Computed values

## amorphous In-Ga-Zn oxide (In:Ga:Zn = 2:1:1), In atom (bonded to 6 O; to 5 O without the defect; 2.87 Å from the defect) at interstitial H (charge -1; as a hydroxyl; nearest metals In at 2.7 Å, In at 2.8 Å, In at 2.9 Å, Ga at 2.9 Å and Ga at 2.9 Å)
r2SCAN meta-GGA results
remark: not checked against measurements; a learned potential made the glass; metals trap two of the electrons, and in HSE06 such forms are almost never as stable as charge +1; includes a lasting rearrangement of the glass; without the cell's charged background, about 0.2 eV higher per unit of positive charge; with the core hole its sign may differ
In 1s binding energy shift without final-state effects, relative to the In average in the defect-free film: 0.05 eV
In 1s binding energy shift in the initial-state approximation, relative to the same atom without the defect: 0.29 eV

## the aqueous cleavage of the Si-O bond of Si(OH)3-OSi(OH)3 (a cluster model of SiO2) by F⁻, no further explicit waters, etchant at 1 mol/L, associative path
LC-ωPBE-D3(BJ)/SMD//B3LYP-D4 results
remark: this method missed its lab check; with so few waters the separated reactants lie too high, so the etchant seems too reactive
Gibbs free energy of the reactant complex relative to the separated reactants at 25 °C: -61.3 kJ mol⁻¹
first transition-state free energy referenced to the reactants at infinite separation (silicon–fluorine bond formation, 25 °C): -33.0 kJ mol⁻¹
ΔGIM relative to the sum of the isolated reactants (adduct intermediate, T = 25 °C): -54.6 kJ mol⁻¹
G(TS2) − G(separated reactants) for the Si–O bond-breaking step at 25 °C: -12.5 kJ mol⁻¹
Gibbs free energy change from the separated reactants to the product complex at 25 °C: -27.4 kJ mol⁻¹

## electron-induced dipolar dissociation (DD) of an isolated BrCl molecule into Br⁺ and Cl⁻
PBE0-D3(BJ)//ωB97X-D3(BJ) results
remark: not checked against measurements
thermochemical reaction threshold ΔE(0 K): 10.47 eV

## In-Zn-O in the amorphous phase (In:Zn at. ratio 1:5), O atom (bonded to 1 In and 3 Zn; 3.17 Å from the defect) at interstitial H (charge -1; as H on metal; nearest metals Zn at 1.7 Å, Zn at 1.7 Å, In at 2.7 Å, In at 3.0 Å and Zn at 3.0 Å)
r2SCAN meta-GGA results
remark: not checked against measurements; a learned potential made the glass; usually not the lowest form at this charge; without the cell's charged background, about 0.2 eV higher per unit of positive charge; with the core hole its sign may differ
O 1s binding energy shift without final-state effects, relative to the O average in the defect-free film: 0.33 eV
O 1s binding energy shift in the initial-state approximation, relative to the same atom without the defect: 0.13 eV

## WO3(001) (monoclinic, clean surface), ordered monolayer of the phosphonic acid C18H39O3P (R-PO(OH)2 → RPO3H* + H*, R = octadecyl, H* on a surface anion), 1.84 molecules/nm², 1 per cell
BEEF-vdW on rev-vdW-DF2 geometries results
remark: this kind of calculation missed its lab check; such changes were mostly too negative; protons moved, so the layer isn't quite the equation's product
vacuum level shift ΔE_vac on coating, excluding band bending: -1.12 eV

## a-HfO2 with a surface OH coverage of 6.7 per nm², (cyclopentadienyl)tris(dimethylamido)hafnium adsorbed on a full inhibitor layer of trimethoxy(propyl)silane (bound by Si(nPr)(OMe)3 + H* → SiC5H13O2* + CH4O; 2.5 per nm²), cell footprint 1.19 nm²
optB88-vdW//r²SCAN+rVV10 results
remark: not checked against measurements; one patch of a glass that a learned potential made
adsorption energy of the intact molecule, negative when bound: -0.93 eV

## brookite (TiO2)_8 containing 1 substitutional Hf at Ti positions, at zero stress
DFT (PBEsol) results
remark: the same calculation in r2SCAN+rVV10 missed its lab check; these methods wrongly put other TiO2 phases below rutile; the brookite cell's phonons weren't tested
total energy with respect to the rutile phase: -45.1 meV per formula unit

## single Ru impurity on a lattice site in the uppermost plane of the stepped (211) surface of Rh
r²SCAN+rVV10 on rescaled rev-vdW-DF2 geometries results
remark: the same calculation in rev-vdW-DF2 missed its lab check on pure metals; the slab may have a lower magnetic state
Ru_Rh defect formation energy with chemical potentials from solid Ru and solid Rh: 0.54 eV
solute segregation energy (zero at the corresponding site 4.5 Å deep, negative where this site is more stable): 0.48 eV